We ran HSE06 on Al_Si in 4H-SiC (4H polytype, charge 0, spin 1/2, on the hexagonal site of Si, about C1 symmetry, nucleus: Al with 4 C at 1.97 to 2.01 Å, part of the defect, 2.01 Å from the atom with the most spin) (remark: the cell is far too small for this state; sensitive to the k-mesh; rough, as it's sensitive to the k-mesh; the isotropic part lacks core polarization) and found that its ²⁷Al principal hyperfine constant Aii (smallest in magnitude) is -11.2 MHz, its aluminum-27 A-tensor principal value ranked second by magnitude is -24.9 MHz and its aluminum-27 A-tensor principal value with the largest magnitude is -25.2 MHz.
When the reaction [C4H9O3P]H* + MoO2Cl2 → [C4H9O3P]MoO2Cl* + HCl at a full inhibitor layer of butylphosphonic acid (bound by BuPO3H2 + OH* → PC4H10O3* + H2O; 3.4 per nm²) on a-SiO2 with an OH site density of 4.1 sites/nm² (1.45 nm² slab cell, gas phase at 10 Pa) is calculated with transition-state theory on rev-vdW-DF2//r2SCAN+rVV10 (remark: not checked against measurements; a chelated product may be lower; one patch of a glass that a learned potential made; the slab has a lower form; with estimated vibrations), the decadic logarithm of the reverse reaction rate constant, k in s⁻¹, at 400 °C is 12.3.
When Zn and Zr co-doped wurtzite GaN (12.5% and 12.5% of cation sites, respectively) (σ = 0, single SQS configuration, Ga36Zn6Zr6N48) is calculated with r2SCAN (remark: not checked against measurements), the lattice parameter a is 3.255 Å and the unit-cell parameter c is 5.211 Å.
We ran HSE06 on r2SCAN geometries on an In atom (bonded to 6 O; to 7 O without the defect; 2.47 Å from the defect) at an O vacancy holding one H (charge +1; as H on metal; the missing O was bonded to 2 In, 1 Ga and 1 Zn; nearest metals Zn at 2.0 Å, In at 2.1 Å, Ga at 2.3 Å, In at 2.5 Å and Zn at 3.2 Å) in amorphous In-Ga-Zn oxide (In:Ga:Zn = 3:1:2) (remark: such values missed their lab check, which had only other elements; a learned potential made the glass) and found that its QCC C_Q for In-115 is 249 MHz.
When the reaction Ir(cyclo[CH2CHCHCHCHCH])(EtCp)* → Ir(EtCp)* + cyclo[CH2CHCHCHCHCH]* on Ir(111) is calculated with optB88-vdW//rev-vdW-DF2 (remark: this method puts whole depositions too far uphill), the energy of reaction with all species adsorbed separately is -0.86 eV.
We ran r2SCAN+rVV10 on the etch step COF2(g) → COF (on 1 N and 1 Si) + F (on 1 Si) (COF2 breaking its C-F bond) on adsorbate-free β-Si3N4(0001) (in-plane cell area of 1.50 nm²) (remark: the path starts from an adduct; the surface is metastable, as it has a lower form) and found that its zero-point energy term in the adsorption energy of the pre-reaction complex is 0.07 eV.
We ran transition-state theory with Eckart tunneling on r2SCAN-D4//ωB97X-D3(BJ) on the abstraction reaction IrF6 + H → IrF5 + HF in the gas phase (remark: not checked against measurements; spin-contaminated; part of the path wasn't followed, so the barrier may be higher; strong spin-orbit coupling is left out) and found that its base-10 logarithm of the limiting high-pressure rate constant k∞ in cm³ molecule⁻¹ s⁻¹ at 100 °C is -8.7, its base-10 logarithm of the limiting high-pressure rate constant k∞ in cm³ molecule⁻¹ s⁻¹ at 200 °C is -8.8, its base-10 logarithm of the limiting high-pressure rate constant k∞ in cm³ molecule⁻¹ s⁻¹ at 300 °C is -8.8 and its base-10 logarithm of the limiting high-pressure rate constant k∞ in cm³ molecule⁻¹ s⁻¹ at 400 °C is -8.9.
When the aqueous cleavage of the Si-N bond of SiF3-N(SiH3)2 (a cluster model of silicon nitride) by acid hydrolysis with H3O⁺ (3 further explicit waters, etchant at 1 mol/L, associative path) is calculated with PBE0-D3(BJ)/SMD//B3LYP-D4 (remark: this method missed its lab check), the free energy of the Si–N bond-breaking transition state TS4 relative to the isolated reactants at 25 °C is 39.9 kJ/mol and the ΔG(separated reactants → product complex) at 25 °C is 4.2 kJ/mol.